Computed values

[rev-vdW-DF2] C4H3FeO4P (space group Cc, monoclinic) (remark: doubtful): electron effective mass = 3.20 m_e
[HISS] Ag2Ge4O9 (space group Pca21, orthorhombic): electron effective mass = 0.35 m_e
[DFT-r2SCAN] In3ScO6 (space group R-3, rhombohedral), +3.6% shear deformation between [11-20] and [0001]: electron effective mass = 0.27 m_e
[DFT-r2SCAN] K3TaSe3Te (space group Cmc21, orthorhombic): electron effective mass = 1.08 m_e
[DFT-r2SCAN] magnesium sulfide (space group P3m1, trigonal): electron effective mass = 0.28 m_e
[TM] lithium metaarsenite (space group P21/m, monoclinic): electron effective mass = 0.89 m_e
[TASK] Al5AsSb4 (space group I-4, tetragonal) (remark: doubtful): electron effective mass = 0.34 m_e
[GLLB-SC] NiAs-type MgTe (space group P63/mmc), +0.5% uniaxial strain along [1-100]: electron effective mass = 0.32 m_e
[DFT (LDA)] CH7N7O4 (space group Pc), -1% biaxial strain in the (001) plane (remark: doubtful): electron effective mass = 6.87 m_e
[HSE06+D3] xenon (space group Fm-3m, cubic), under an applied pressure of 4 GPa: electron effective mass = 0.44 m_e
[DFT-PBEsol] SrLa2HfO6 (space group R-3, rhombohedral): electron effective mass = 0.54 m_e
[DFT-PBEsol] Ba2Cu2Cd2Te5 (space group C2/m, monoclinic) (remark: doubtful): electron effective mass = 0.13 m_e
[DFT-HSE06] carbon disulfide (space group P42/mnm, tetragonal) (remark: doubtful): electron effective mass = 1.05 m_e
[DFT-PBEsol] Mg6SnO8 (space group Fm-3m, cubic), -1.5% isotropic strain within the (001) plane: electron effective mass = 0.34 m_e
[DFT-PBEsol] Al2SSe2 (space group I41md), at 4 GPa: electron effective mass = 0.34 m_e
[DFT-PBEsol] AlB4As5 (space group Imm2) (remark: doubtful): electron effective mass = 0.31 m_e
[HISS] In4GaAs5 (space group I-4, tetragonal): electron effective mass = 0.05 m_e
[rVV10] C7BrF4N (space group Pna21, orthorhombic), under an applied pressure of 1 GPa: electron effective mass = 2.79 m_e
[DFT-r2SCAN] magnesium metasilicate ilmenite, -3% strain applied along the [1-100] axis: electron effective mass = 0.41 m_e
[DFT-HSE06] M-type lutetium tantalate, +2% biaxial strain parallel to (100), zero out-of-plane strain (remark: doubtful): electron effective mass = 1.33 m_e
[DFT-r2SCAN] Zn7S3Te4 (space group R3m, rhombohedral): electron effective mass = 0.16 m_e
[DFT-r2SCAN] WMo3Se8 (space group P-6m2, hexagonal), -2% isotropic strain within the (0001) plane: electron effective mass = 0.49 m_e
[DFT-PBEsol] PbSi4O9 (space group P-6c2, hexagonal): electron effective mass = 0.92 m_e
[HSE03] HfTeSe4 (space group C2/m, monoclinic) (remark: doubtful): electron effective mass = 0.15 m_e
[HSE06+D3] As2SSe2 (space group R-3m): electron effective mass = 0.15 m_e
[DFT-PBEsol] tantala (space group Pbam, orthorhombic), -2% strain applied along the [100] axis: electron effective mass = 0.70 m_e
[DFT-r2SCAN] Cd6S5Se (space group R3m), at 0.5 GPa: electron effective mass = 0.14 m_e
[PBEsol+D3(BJ)] InGa7Se7S (space group P3m1, trigonal), +2% isotropic strain within the (0001) plane: electron effective mass = 0.10 m_e
[DFT-HSE06] ilmenite-type ZnTiO3 (space group R-3), -0.5% uniaxial strain along [0001]: electron effective mass = 2.79 m_e
[r2SCAN+D4] C2H12Ga2N2 (space group P21/c, monoclinic), under an applied pressure of 1 GPa: electron effective mass = 1.54 m_e
[DFT-r2SCAN] B8P6SbAs (space group Amm2), -3.6% uniaxial strain along [001]: electron effective mass = 0.29 m_e
[DFT (LDA)] MgSnS3 (space group R-3, rhombohedral): electron effective mass = 0.14 m_e